aqueous [Co(C6H5N3)2(H2O)4]²⁺ ion, octahedral, quartet, ligand bound by 2 ring N, protonated at ring N ×2; ligand, in any protonation state: benzotriazole by B3LYP-D4/C-PCM with 12 explicit outer waters -> mean bond length from Co to the ligand's ring N 2.146 Å, mean bond length from Co to water 2.143 Å, number of hydrogen bonds donated to the outer waters 10, number of hydrogen bonds accepted from the outer waters 3